Simulation summary

clean InSb (110), reaction Si2H6(g) → SiH3* + SiH3* (dissociative adsorption; SiH3 goes to the In atom and SiH3 to the Sb atom) at two bonded surface atoms (bare In and bare Sb), 1.80 nm² cell by r²SCAN+rVV10 → q_B(reacting Sb, TS) -0.45 e, q_B(reacting In, TS) 0.57 e